Computed values

Within r2SCAN, CsAu2P [Cmcm, #63] (remark: doubtful) is found to have a mean electron mass of 0.23 electron masses.
Within rev-vdW-DF2, a BaAl2Sn2(100) slab [P4/nmm, #129] (7.6 Å film) (remark: doubtful: it includes the strain energy of another functional's geometry) is found to have a surface energy of 0.54 J/m².
Within r2SCAN, a Ni(W) center (site 2 of 2) in monoclinic WO3 [P21/c, #14] (1 in 8) is found to have a net spin moment of the cell of 2 μB and a largest spin moment on one atom of 0.847 μB.
Within PBEsol, Li2BaSrSb2 [P-3m1, #164] (remark: without LO-TO splitting) is found to have a top optical phonon of 351 cm⁻¹.
a Tl5BiSe4(100) slab [C2/m, #12] (8.4 Å film) was studied in LDA, where its theoretical band gap equals 0.52 eV.
a Heusler YAu2In(110) slab (9.7 Å film) was studied in LDA, where its work function equals 4.18 eV.
The (101) surface of PtPd2Al [I4/mcm] (11.1 Å film) was studied in HSE06 (remark: doubtful: it includes the strain energy of another functional's geometry), where its surface energy equals 1.53 J/m².
a BaCrS3(10-10) slab [P63/mmc, #194] (11.4 Å film) was studied in PBEsol+DMFT, where its largest lasting moment of a d shell in the paramagnet equals 2.098 μB and its largest instantaneous moment of a d shell equals 2.610 μB.